monoclinic CdTe$_{3}$Zn$_{2}$ [Cc], +1.5% biaxial strain in the (001) plane, other dimensions held | DFT-r2SCAN | mean distance to the nearest neighbour: 2.702 Å | shortest distance from Te to its first shell of neighbours: 2.670 Å | longest distance from Te to its first shell of neighbours: 2.860 Å